DFT results

Crystal	Symmetry	Case	Theory	Remark	Result
cubic nickel monoaluminide	Pm-3m, No. 221	in uniaxial strain normal to (100), lateral lattice held	r2SCAN meta-GGA	run without spin, though a magnetic state lies lower at the highest stress; past the first instability in r2SCAN	bond length d of the most stretched Ni–Ni pair at a tensile strain of 57% 4.491 Å; bond length d of the most stretched Ni–Ni pair at a tensile strain of 60% 4.577 Å; bond length d of the most stretched Ni–Ni pair at a tensile strain of 63% 4.663 Å; bond length d of the most stretched Ni–Ni pair at a tensile strain of 66% 4.748 Å
orthorhombic nickel monosilicide	Pnma, No. 62	MnP-type structure, axes b < a < c, in tension along [011], other stresses relaxed	r2SCAN meta-GGA	the structure may change to another form before the highest stress; past the peak, where the crystal may have given way	bond length d of the most stretched Ni–Ni pair at a tensile strain of 19.7% 3.722 Å